{"compound": "tetragonal CuAl2", "space_group": "I4/mcm, tetragonal", "system": "tantalum atoms randomly occupying aluminum lattice sites, 9% of Al sites, equivalent to 6.2 per 100 total lattice sites, no thermal vibrations, isotropic average", "method": "PBEsol + Kubo-Greenwood", "residual electrical resistivity [μΩ-cm]": 73.1, "concentration-normalised residual resistivity of the defects [μΩ cm per % of sites]": 12}